Simulation summary

Crystal; Symmetry; System; Functional; Remark; Result
LuScPCl; R3m; -; DFT-PBEsol; -; "density 6.027 g/cm³; mean distance to the nearest neighbour 2.623 Å; lattice constant a 3.811 Å; lattice constant c 18.81 Å; mean distance from the Sc site to its 6 nearest neighbours 2.697 Å"
CuCd; Pm-3m; -; optB88-vdW; without LO-TO splitting; highest zone-center phonon 163 cm⁻¹
KLiAgI3; Pmm2; -; DFT-PBEsol; -; formation energy -1.09 eV per atom
Cd4HgS2Te3; Cm; +2% biaxial strain in the (100) plane, other dimensions held; DFT-PBE; -; "mean distance to the nearest neighbour 2.691 Å; shortest distance from Hg to its first shell of neighbours 2.723 Å; longest distance from Hg to its first shell of neighbours 2.907 Å"